Calculated properties

Cr1 Ni12 Zn3 [P4/mmm]
functional: r2SCAN meta-GGA
magnetic moment per atom: 0.16 Bohr magnetons per atom

Mn1 S3 Tl1 U1 [Cmcm]
functional: r2SCAN meta-GGA
magnetic moment per atom: 0.00 Bohr magnetons per atom